DFT results

Q: What does r2SCAN+SOC give for K₂AuBr₃Cl (space group No. 38)?
A: The excess enthalpy over a mechanical mixture of P4/mmm K₂AuBr₄ and P4/mmm K₂AuCl₄ is 0.149 meV/atom.